DFT results

gas-phase ligand exchange Hf(N(CH3)2)4 + BH3 → HfH(N(CH3)2)3 + BH2N(CH3)2; transition-state theory with Eckart tunneling on PBE0-D3(BJ)//ωB97X-D3(BJ) (remark: not checked against measurements; in ωB97M-V at 300 °C it's limited by collisions, so only an upper bound; overstated, as the saddle lies below the reactants; the pair may be trapped as a complex); common logarithm of the high-pressure limiting rate coefficient in cm³ molecule⁻¹ s⁻¹ at 100 °C -9.2; common logarithm of the high-pressure limiting rate coefficient in cm³ molecule⁻¹ s⁻¹ at 200 °C -9.2; common logarithm of the high-pressure limiting rate coefficient in cm³ molecule⁻¹ s⁻¹ at 300 °C -9.1; common logarithm of the high-pressure limiting rate coefficient in cm³ molecule⁻¹ s⁻¹ at 400 °C -9.1
amorphous InGaZnO4 with one O atom replaced by N, O site with Ga–O = 1.83 Å and Zn–O = 1.93, 1.96 Å before defect formation, EF = E_CBM, chemical potentials from ½N2 and ½O2; r2SCAN (remark: a learned potential made the glass; not checked against measurements, and a related check on crystals missed; a single hole may be bound too weakly; one site in one model); charged-state formation energy (q = 0) 4.21 eV
a-InGaZnO (In:Ga:Zn = 1:2:1), In atom (bonded to 6 O at 2.09 to 2.28 Å), undefected host, quenched structure no. 3; r2SCAN with semicore states (remark: such values missed their lab check, which had only other elements; a learned potential made the glass); nuclear quadrupole interaction constant C_Q(¹¹⁵In) 147 MHz
interstitial H at the coincidence interface of Al3Sc(111) with Si-terminated 3C-SiC(111), one impurity atom per 1.16 nm², near-coincidence match of 4:13 surface cells, in-plane rotation 13.9°, misfit accommodated by straining SiC 4.1% and 4.1%; r2SCAN (remark: not checked against measurements; an idealized interface, with no sites tried inside the SiC; the conductor would break within itself first; includes a transfer of charge that parted faces wouldn't have); ΔEFS of an interstitial solute, bulk Al3Sc site to SiC fracture surface (negative if bound) -2.26 eV
monoclinic ZrO2 (space group P21/c), Ir on Zr's site; DD-RSH-CAM; distance between Ir and its nearest neighbor O in the 0 charge state 1.93 Å; off-center distance of the Ir dopant, charge state 0 0.26 Å; distance between Ir and its nearest neighbor O in the -1 charge state 1.99 Å; off-center distance of the Ir dopant, charge state -1 0.32 Å; distance between Ir and its nearest neighbor O in the -3 charge state 1.99 Å; off-center distance of the Ir dopant, charge state -3 0.95 Å
gas-phase reaction Si(CH3)3(N(CH3)2) + SiH3NHSiH3 → Si(CH3)3(N(SiH3)2) + HN(CH3)2, second reactant: a molecular model of an imide bridge; surface modeled: silicon nitride; ωB97X-D3(BJ); entropy change from separated reactants to the transition state on the singlet potential energy surface at 298 K and 1 bar -223.1 J/(mol K); ZPVE term in the enthalpy barrier for the singlet channel with respect to infinitely separated reactants 15.2 kJ/mol
CHCHC* dissociation into CHCC* and H* on the Si-terminated C49-TiSi2(021) surface (a < c < b); RPBE//rev-vdW-DF2 (remark: not checked against measurements); reaction energy relative to isolated adsorbed species, without coadsorbate interactions 0.52 eV
Σ5 (210)[001] symmetric tilt grain boundary of Cu3Au-type Al3Sc with substitutional W on Al sites, 0.89 solute atoms/nm²; LAK + Landauer transport (remark: the same calculation in r2SCAN missed its lab check on pure metals' clean boundaries; may not be converged); solute-induced increase in specific grain boundary resistance 0.55 fΩ m²; ASR (area-specific resistance) 2.11 fΩ m²; mean reflection coefficient for electrons 54.8 %; specific Landauer conductance (per unit area) 0.2597 ×10¹⁵ S/m²
Hf0.5Zr0.5O2:(Ga,Nb) in the polar Pca2₁ phase, on 12.5% and 12.5% of cation sites respectively, stress-free, one Hf12Zr12Ga4Nb4O64 SQS, monodomain, 1 = long axis, 3 = polarization direction with fluorite as the nonpolar reference; LDA (remark: not checked against measurements); e31 piezoelectric coefficient -2.50 C/m²; e32 piezoelectric coefficient -2.04 C/m²; e15 piezoelectric coefficient -0.38 C/m²; e24 piezoelectric coefficient 0.98 C/m²
the gas-phase ion-pair formation e⁻ + B2Br4 → BBr2⁺ + BBr2⁻ + e⁻, parent molecule: diboron tetrabromide; B2GP-PLYP-D3(BJ)//ωB97X-D3(BJ) (remark: not checked against measurements); thermodynamic threshold energy at 0 K 9.88 eV
Ge–Si bond cleavage in GeH3-SiH3 (a cluster model of SiGe) by F⁻ in aqueous solution, 1 M etchant, +3 explicit H2O, direct reaction, no adduct formed; ωB97M-V/SMD//B3LYP-D4 (remark: this method missed its lab check; no saddle was found, so a constrained structure stands in for it); electronic energy of the first transition state relative to the separated reactants (Ge-F forms and Ge-Si breaks) 106.6 kJ/mol; TS2 electronic energy referenced to the free reactants (Ge-O bond-forming step) 108.7 kJ/mol
aqueous-phase scission of the hafnium–oxygen bond in Hf(OH)2F-OHf(OH)3 (a molecular model for HfO2) by H3PO4, 3 additional explicit H₂O, etchant at 1 mol L⁻¹, path starting with binding of the new group at the metal center; PBE0-D3(BJ)/SMD//B3LYP-D4 (remark: this method missed its lab check; the metal has fewer neighbors than in many solids, so may react far more easily than its film; the metal may hold too few waters; ωB97M-V's barriers on metals are below measured ones; forms with a further bridge, which can be much lower, were left out); maximum Gibbs energy rise from the reactants or any minimum to a later transition state at 25 °C 69.8 kJ/mol; decadic logarithm of the Eyring–Polanyi rate per bond in s⁻¹ at 25 °C with etchant at 1 mol dm⁻³ 0.6
amorphous Ga-Zn-O with Ga:Zn = 1:5, O atom (bonded to 4 Zn; 2.75 Å from the defect) at interstitial H (charge -1; as H on metal; nearest metals Zn at 1.7 Å, Zn at 2.0 Å, Zn at 2.2 Å, Zn at 3.0 Å and Ga at 3.2 Å); r2SCAN (remark: not checked against measurements; a learned potential made the glass; usually not the lowest form at this charge; without the cell's charged background, about 0.2 eV higher per unit of positive charge; with the core hole its sign may differ); initial-state O 1s binding energy relative to the average for oxygen in the defect-free film -0.09 eV; defect-induced initial-state shift in the O 1s binding energy of the same atom -0.15 eV
interstitial C in the subsurface of Si-terminated IrSi(011), axes b < a < c, 1.3 C atoms/nm², most stable site up to 2.15 Å deep; rev-vdW-DF2 (remark: this method missed its lab check on pure metals; a whole plane shifted sideways, so it may depend on the slab's size); absorption energy (C referenced to gas-phase CH4 − 2 H2, negative = exothermic) 3.38 eV; ΔE relative to on-surface C 0.62 eV
gas-phase reaction PH2(OSiMe3) → PH + SiMe3(OH); r2SCAN-D4//PBE0-D3(BJ) (remark: not checked against measurements); reaction enthalpy ΔHr at T = 298 K 208.0 kJ/mol
amorphous Al2O3 surface bearing 7.2 OH groups per nm², reaction O-[C6H15Si]* + MoCl5 → O-MoCl4* + [C6H15Si]Cl at a full inhibitor layer of butyl(dimethylamino)dimethylsilane (bound by SiMe2(nBu)(NMe2) + H* → SiC6H15* + C2H7N; 2.7 per nm²), less one molecule per cell,, surface cell area 1.11 nm², p = 10 Pa; transition-state theory on r2SCAN+rVV10 (remark: not checked against measurements; from a constrained structure, not a true saddle; one patch of a glass that a learned potential made; the reference layer relaxed to a lower form; the slab has a lower form; the true top may be higher; with estimated vibrations); log10 of the net rate per site in s⁻¹ at 250 °C, for this reaction in the absence of competing ones -6.1; log10 of the net rate per site in s⁻¹ at 400 °C, for this reaction in the absence of competing ones -5.1; log10 of the net rate per site in s⁻¹ at 550 °C, for this reaction in the absence of competing ones -4.4